compound, space group, system, theory, remark, result
GaAl2As2P, P3m1, "neutral P-on-Ga antisite defect (P_Ga), 24-atom supercell, elemental reference states", r²SCAN+D4, -, E_f 2.77 eV
Hf2V2GeSi, P4mm, -, LDA, -, density of states within about 0.4 eV of the Fermi energy 0.464 states/eV per atom
BaSrTi2O6, P4mm, "neutral O vacancy (V_O) (site 1 of 4), cell size N_atoms = 30", PBE, -, average outward breathing displacement of the defect's nearest neighbours 0.135 angstrom; maximum host-atom displacement 0.151 angstrom
NaLiNb2O6, R3, "neutral Nb-on-Li antisite, 40-atom cell", LAK, "doubtful: the moment doesn't fit the electron count, so bands are partly filled on this k-mesh", total magnetization of the cell 0.860 μB; largest on-site spin moment 0.135 μB